DFT results

| Crystal | Case | Method | Remark | Result |
|---|---|---|---|---|
| amorphous SiO2 on β-Ga2O3(001) | Si atom (bonded to 4 O at 1.62 to 1.63 Å; 5.8 Å into the amorphous SiO2 from the interface) in a stack | HSE06 | one small model of the interface | IAO partial charge on Si in the ground state 1.83 e |
| CO on Ru(10-15) | - | detailed balance with unit sticking on r2SCAN+rVV10//rev-vdW-DF2 | the same calculation in rev-vdW-DF2 missed its lab check on binding energies | log10 of the rate constant for desorption in s⁻¹ at 200 °C -8.5; log10 of the rate constant for desorption in s⁻¹ at 300 °C -4.1; log10 of the rate constant for desorption in s⁻¹ at 400 °C -1.1 |
| a-MoO<sub>3</sub> surface (4.1 OH nm⁻²) representing the native oxide of molybdenum | reaction O-H* + Mo(cht)(CO)3 → O-Mo(CO)3(cht·H)* (Mo(cht)(CO)3 = tricarbonyl(cycloheptatriene)molybdenum), simulation cell cross-section 1.46 nm² | r2SCAN+rVV10 | its electronic state is in doubt; one patch of a glass that a learned potential made | lower bound on the imaginary frequency of the transition state 1260 cm-1 |
| a-InGaZnO<sub>4</sub> with an OH site density of 6.9 sites/nm² | reaction Hf(NMe2)4 → Hf(NMe2)3* + NMe2* (Hf(NMe2)4 = tetrakis(dimethylamido)hafnium), cell footprint 1.16 nm², gas pressure set to 10 Pa | transition-state theory on optB88-vdW//r2SCAN+rVV10 | r2SCAN+rVV10 missed its lab check on sticking probabilities; a lower, reacted state exists; crowded by its periodic images; one patch of a glass that a learned potential made; the saddle may be that of another motion; the slab has a lower form; with estimated vibrations | log10 k<sub>fwd</sub> (k<sub>fwd</sub> in s⁻¹, adsorbed reactant) at 250 °C 3.8 |
| gas-phase reaction Ta(NtBu)(OMe)3 → Ta(NtBu)(OMe)2 + OMe | - | a collision-limit estimate on CCSD(T)//PBE0-D3(BJ) | not checked against measurements | log₁₀ of the upper-bound high-pressure-limit rate coefficient in s⁻¹ at 200 °C -31.9; log₁₀ of the upper-bound high-pressure-limit rate coefficient in s⁻¹ at 300 °C -22.7; log₁₀ of the upper-bound high-pressure-limit rate coefficient in s⁻¹ at 400 °C -16.2 |
| the gas-phase ligand exchange TiCl4 + SiH2Cl2 → TiHCl3 + SiHCl3 | - | transition-state theory with Eckart tunneling on ωB97M-V//ωB97X-D3(BJ) | not checked against measurements; part of the path wasn't followed, so the barrier may be higher | log10 of the reaction efficiency k/k<sub>coll</sub> at 100 °C in the high-pressure limit -21.1; log10 of the reaction efficiency k/k<sub>coll</sub> at 200 °C in the high-pressure limit -17.8; log10 of the reaction efficiency k/k<sub>coll</sub> at 300 °C in the high-pressure limit -15.6; log10 of the reaction efficiency k/k<sub>coll</sub> at 400 °C in the high-pressure limit -14.0 |
| gaseous Ti(NMe2)⁻ | triplet, anion of: (dimethylamido)titanium | r2SCAN-D4//ωB97X-D3(BJ) | the singlet is spin-contaminated, so the true gap is probably about twice this | ΔE(triplet → singlet) excluding zero-point energy 0.52 eV |
| SiF<sub>2</sub> on Ir(111) | - | rev-vdW-DF2 | this method missed its lab check | E<sub>ad</sub> (negative = bound) -3.16 eV; E<sub>f</sub> [HF(g)/SiH<sub>4</sub>(g)/H<sub>2</sub>(g) reference] -4.26 eV |
| t-Hf<sub>0.5</sub>Zr<sub>0.5</sub>O<sub>2</sub> (101) slab in vacuum (P42/nmc, 6 cation layers) | indexed on a 3.6 × 3.6 × 5.2 Å cell, Hf and Zr in alternate planes, bare, doped with 1 Ge for Hf per 45 Å² cell, dopants in the second cation layer | r2SCAN+rVV10 | not checked against measurements | average effective coordination number of Ge 4.0; ⟨d<sub>bond</sub>⟩ of Ge 1.802 Å; average Bader charge of Ge 2.46 e; mean per-bond change in bond vector at large distances from the dopants 0.03 Å |
| β-Si<sub>3</sub>N<sub>4</sub>(0001) surface terminated with 6.0 NH<sub>2</sub> and 6.0 NH per nm² | band of the antisymmetric C-H stretch of CH3 bonded to Si (2 modes per cell) at the reacting site after the step N-H* + SiMe2(NMe2)2 → N-SiMe(NMe2)2* + CH4, supercell cross-section 1.5 nm² | PBEsol | such values missed their lab check in r2SCAN+rVV10; the product may have lower forms | intensity-weighted mean harmonic frequency 3024 cm-1 |
| bare α-Al2O3(0001) | reaction Al* + BF3(g) → [1 B in Al's place]* + AlF3(g) at a top Al atom (originally bonded to 3 O), 1.37 nm² cell | RPBE//r2SCAN+rVV10 | not checked against measurements | reaction energy of the conversion -0.88 eV |
| fluorinated β-Ga2O3(010), with 11.6 F per nm² | ligand transfer F* + TiCl4 → Cl* + TiFCl3, which hands Cl to a top Ga atom (originally bonded to 3 F and 2 O), 1.37 nm² cell | r2SCAN+rVV10 | the saddle may be that of another motion; the surface is metastable, as it has a lower form | ZPE correction to E<sub>a</sub> (from the adsorbed state) 0.01 eV; ZPE correction to the transition-state energy (vs. separated reactants) 0.04 eV |